First-principles data

r²SCAN+rVV10 run on CsNaMnSe3 (space group P21/m) finished: magnetic moment = 0.50 μB per atom
DFT-r2SCAN run on EuCu(SeO₃)₂ (space group C2/c, no. 15) finished: magnetic moment = 0.60 μB per atom
r²SCAN+rVV10 run on K₃La₂CeS₆ (space group C2/m, no. 12) finished: magnetic moment = 0.08 μB per atom
DFT-r2SCAN run on Sc₅O₂ (space group C2/c, no. 15) finished: magnetic moment = 0.00 μB per atom
DFT-r2SCAN run on Na₅(CN₂)₃ (space group Im3̄m, no. 229) finished: magnetic moment = 0.07 μB per atom
r²SCAN+U+rVV10 run on Fr₂VCl₅F (space group I4mm, no. 107) finished: magnetic moment = 0.00 μB per atom
DFT-r2SCAN run on YCo₄Ga₈ (space group I4/mmm, no. 139) finished: magnetic moment = 0.00 μB per atom
DFT-r2SCAN run on Ag₂CuF₄ (space group C2/m, no. 12) finished: magnetic moment = 0.00 μB per atom
DFT-r2SCAN run on MgRhF6 (space group P312) finished: magnetic moment = 0.00 μB per atom
DFT-r2SCAN run on LaZrCu₂ (space group P4/mmm, no. 123) finished: magnetic moment = 0.20 μB per atom
r²SCAN+U run on Rb2MnCl2F4 (space group I4/mmm) finished: magnetic moment = 0.00 μB per atom
r²SCAN+U run on Mg₂MnPuO₆ (space group R3, no. 146) finished: magnetic moment = 0.70 μB per atom
DFT-r2SCAN run on YAg₂F₆ (space group Immm, no. 71) finished: magnetic moment = 0.11 μB per atom
DFT-r2SCAN run on ScMn₃Rh₃P₄ (space group P6̄m2, no. 187) finished: magnetic moment = 0.00 μB per atom
DFT-r2SCAN run on NpTaO₅ (space group C2/c, no. 15) finished: magnetic moment = 0.00 μB per atom
r²SCAN+U run on CuCd₂F₆ (space group P4₂/mnm, no. 136) finished: magnetic moment = 0.00 μB per atom
r²SCAN+U run on Rb₂InNpCl₆ (space group P2₁/c, no. 14) finished: magnetic moment = 0.40 μB per atom
DFT-r2SCAN run on Gd₄O₄Se₃ (space group Amm2, no. 38) finished: magnetic moment = 0.00 μB per atom
r²SCAN+U run on Ca₂CrTa₂O₈ (space group P1̄, no. 2) finished: magnetic moment = 0.00 μB per atom
DFT-r2SCAN run on EuCu6P2 (space group P4/mmm) finished: magnetic moment = 0.75 μB per atom
r²SCAN+rVV10 run on KCe₂Te₆ (space group Amm2, no. 38) finished: magnetic moment = 0.00 μB per atom
DFT-r2SCAN run on Fe₃Ni₁₂Al (space group P4/mmm, no. 123) finished: magnetic moment = 1.06 μB per atom
r²SCAN+U run on rubidium hexafluorotungstate(V) (RbWF₆) (space group P1̄, no. 2) finished: magnetic moment = 0.12 μB per atom
r²SCAN+U run on Ca₂FeIrO₆ (space group P2₁/c, no. 14) finished: magnetic moment = 0.00 μB per atom